Calculated properties

Calculations on CoGa4Rh3 in P4/mmm, tetragonal with PBEsol yield a lowest optical phonon frequency at Γ (imaginary shown as negative) of 67.64 cm⁻¹.
With PET-OMat-S (machine-learned potential), we obtain for MoNi5 in P-62m, hexagonal a lowest optical phonon frequency at Γ (imaginary shown as negative) of 148.4 cm⁻¹.
With PET-OMAD-S (machine-learned potential), we obtain for LaRhGe in I41md (remark: doubtful: it relaxed to a cell whose proportions differ from the given one's by over 8%) a lowest optical phonon frequency at Γ (imaginary shown as negative) of 41.17 cm⁻¹.
Calculations on AgAlSc4Zn2 in R-3m, rhombohedral with PBEsol yield a lowest optical phonon frequency at Γ (imaginary shown as negative) of 82.59 cm⁻¹.
Calculations on TaNiSi in P-62m with PBEsol yield a lowest optical phonon frequency at Γ (imaginary shown as negative) of 108.1 cm⁻¹.
With PBEsol, we obtain for Ga2InPSb2 in Cm, monoclinic a lowest optical phonon frequency at Γ (imaginary shown as negative) of 41.97 cm⁻¹.
With MACE-MPA-0 (machine-learned potential), we obtain for Sr3Co2O4Cl2 in I4/mmm a lowest optical phonon frequency at Γ (imaginary shown as negative) of 56.98 cm⁻¹.
Calculations on PdSc2Si2 in P4/mbm, tetragonal with PBEsol yield a lowest optical phonon frequency at Γ (imaginary shown as negative) of 94.41 cm⁻¹.
Calculations on TiAu2Zn2 in Cmcm with PET-MAD-S 1.6 (machine-learned potential) yield a lowest optical phonon frequency at Γ (imaginary shown as negative) of 47.82 cm⁻¹.
With PET-OMat-S (machine-learned potential), we obtain for AlFe5V4 in P4/mmm, tetragonal a lowest optical phonon frequency at Γ (imaginary shown as negative) of 79.59 cm⁻¹.
With PBEsol, we obtain for Co4Ge6Zr in I-42m, tetragonal a lowest optical phonon frequency at Γ (imaginary shown as negative) of 86.18 cm⁻¹.
Calculations on Rh7V3 in C2/m, monoclinic with PBEsol yield a lowest optical phonon frequency at Γ (imaginary shown as negative) of 97.78 cm⁻¹.
With PET-OMat-S (machine-learned potential), we obtain for AlCrFeW in F-43m, cubic a lowest optical phonon frequency at Γ (imaginary shown as negative) of 169.5 cm⁻¹.
Calculations on BrN3Pb in Pnma, orthorhombic with PBEsol yield a lowest optical phonon frequency at Γ (imaginary shown as negative) of 28.20 cm⁻¹.
With PBEsol, we obtain for Fe2Ni5 in R-3m, rhombohedral a lowest optical phonon frequency at Γ (imaginary shown as negative) of 67.59 cm⁻¹.
With PBEsol, we obtain for As4PSn5 in I4/mmm, tetragonal a lowest optical phonon frequency at Γ (imaginary shown as negative) of 33.61 cm⁻¹.
With PBEsol, we obtain for RhCo in P-3m1 a lowest optical phonon frequency at Γ (imaginary shown as negative) of 78.09 cm⁻¹.
Calculations on Cd4SeTe4Zn in I-4m2, tetragonal with Stillinger-Weber (force field) yield a lowest optical phonon frequency at Γ (imaginary shown as negative) of 40.40 cm⁻¹.
Calculations on BrLiO2Po in P21/m, monoclinic with PBEsol yield a lowest optical phonon frequency at Γ (imaginary shown as negative) of 71.79 cm⁻¹.
Calculations on Br4HK5 in I4/mmm, tetragonal with PET-OMat-S+D3(BJ) (machine-learned potential) yield a lowest optical phonon frequency at Γ (imaginary shown as negative) of -32.24 cm⁻¹.
Calculations on Ba3CuPd3 in C2/m, monoclinic with PBEsol yield a lowest optical phonon frequency at Γ (imaginary shown as negative) of 33.72 cm⁻¹.
Calculations on Ti5RuFe4 in P4/mmm with PBEsol yield a lowest optical phonon frequency at Γ (imaginary shown as negative) of 69.39 cm⁻¹.
With PBEsol, we obtain for As2In3P in Imm2, orthorhombic a lowest optical phonon frequency at Γ (imaginary shown as negative) of 53.40 cm⁻¹.
With PBEsol, we obtain for HfPtRuSi2 in I-4m2, tetragonal a lowest optical phonon frequency at Γ (imaginary shown as negative) of 83.77 cm⁻¹.